When LiFe4GaO8 (space group R3m, no. 160) is calculated with DFT (r2SCAN), the largest atomic moment is 3.86 μB, the magnetisation is 0.82 T and the lead of parallel spins over the best other order is -250 meV per magnetic atom. Experimentally, Li0.5Fe2Ga0.5O4 (alloy) has a saturation moment per atom of 0.471 μB (78 K, quenched from 1200 °C).

When MgGa4 (space group I4/m, no. 87) is calculated with DFT-PBE, the magnetic moment is 0.00 μB per atom.